r2SCAN predicts that FeAl3Si2 (I4cm) has an electronic density of states near the Fermi level (within about 0.4 eV) of 0.224 states/eV per atom.
r2SCAN gives a neutral N interstitial (N_i) in Cu7CaO12 (Im-3) (simulation box of 40 atoms) an electronic density of states near the Fermi level (within about 0.4 eV) of 0.383 states/eV per atom.